Calculated properties

compound & space group & system & functional & remark & result \\
\hline
SnGe2C3 & Cm, No. 8 & - & DFT (PBEsol) & - & hole effective mass (harmonic mean over directions) 0.318 m_0; Hill shear modulus 121.6 GPa; VRH Young's modulus 292.4 GPa; ω_max(Γ) of the simulation cell 748.8 cm^-1; E − E(Imm2 ordering) 20.43 meV/atom \\
rhombohedral AlBiO3 & - & uniaxial strain ∥ [0001]: +1.2% & vdW-DF2 & - & hole effective mass (harmonic mean over directions) 1.803 m_0 \\
GaB4P5 & Cm, No. 8 & +2.4% biaxial strain parallel to (001) & GFN1-xTB (tight binding) & - & hole effective mass (harmonic mean over directions) 0.204 m_0; ΔE vs. the undeformed cell 12.95 meV/atom; average in-plane stress (tensile positive) 6.007 GPa \\
ordered Mg0.25Zn0.75Te & P6_3mc, No. 186 & at the lattice parameters of Zn3CdTe4 & DFT-LDA & - & hole effective mass (harmonic mean over directions) 0.265 m_0 \\
HfPb4O6 & R-3c, No. 167 & - & SCAN & - & hole effective mass (harmonic mean over directions) 0.816 m_0 \\
Mg4PI5 & P-62m & - & DFT (PBE) & - & hole effective mass (harmonic mean over directions) 0.956 m_0; Hill shear modulus 7.76 GPa; VRH Young's modulus 20.79 GPa; c11 28.86 GPa; c12 22.89 GPa \\
SnSi2O6 & C2, No. 5 & - & GLLB-SC & doubtful & hole effective mass (harmonic mean over directions) 3.707 m_0 \\
W2MoS3Se3 & - & sheet, +1% biaxial strain in its plane & DFT (PBE) & doubtful & hole effective mass (harmonic mean over directions) 0.479 m_0 \\
AlGa2N3 & Immm, No. 71 & - & r2SCAN meta-GGA & - & hole effective mass (harmonic mean over directions) 0.586 m_0 \\
Bi2Sr2Se5 & P-3m1, No. 164 & - & rev-vdW-DF2 & - & hole effective mass (harmonic mean over directions) 0.439 m_0; Hill shear modulus 24.03 GPa; VRH Young's modulus 59.81 GPa; c11 79.86 GPa; c12 22.02 GPa \\
AlScGa2O6 & P1, No. 1 & - & r2SCAN meta-GGA & - & hole effective mass (harmonic mean over directions) 3.885 m_0 \\
ordered Sn0.5Si0.5O2 & C2/m, No. 12 & +2% biaxial strain parallel to (100) & DFT (PBEsol) & doubtful & hole effective mass (harmonic mean over directions) 3.185 m_0 \\
ZnMgGe2O6 & R3, No. 146 & - & r²SCAN+rVV10 & - & hole effective mass (harmonic mean over directions) 2.202 m_0; Hill shear modulus 91.21 GPa; VRH Young's modulus 236.8 GPa; c11 387.6 GPa; c12 159.6 GPa \\
CuLiIBr & R3m, No. 160 & - & DFT (PBE) & doubtful & hole effective mass (harmonic mean over directions) 0.906 m_0 \\
ordered CuCl0.5Br0.5 & P3m1, No. 156 & +1.6% biaxial strain parallel to (0001), zero out-of-plane strain & DFT (PBE) & - & hole effective mass (harmonic mean over directions) 0.638 m_0; ΔE vs. the undeformed cell 2.822 meV/atom; average in-plane stress (tensile positive) 1.433 GPa \\
AlGa2As3 & P3m1, No. 156 & -1.2% biaxial strain parallel to (0001) & GLLB-SC & - & hole effective mass (harmonic mean over directions) 0.194 m_0 \\